Simulation summary

crystal  system  functional  remark  total Bader charge of the atoms that came from the gas (at the transition state) [e]
clean GaN(101̄0) surface  etch step PF3(g) → F (on 1 Ga) + PF2 (on 1 Ga and 1 N), with the surface's Ga-N formed, and Ga-N parted (PF3 breaking its P-F bond), lateral cell size: 0.99 nm²  r²SCAN+rVV10  the saddle covers only a later part of the step; charges from the smooth valence density  0.48
clean In₀.₅Ga₀.₅As(110) surface  etch step *GaCl2 + HCl(g) → *GaCl2-Cl + H (on 1 As), where Cl is shared with Ga (HCl splitting its H-Cl bond; once the site has reacted with 2 HCl), lateral cell size: 1.46 nm²  r²SCAN+rVV10  the alloy is an ordered stand-in; the molecule first splits at other atoms; the reference surface relaxed to a lower form; the saddle covers only a later part of the step; the site starts with other ligands than the equation's; charges from the smooth valence density  -0.84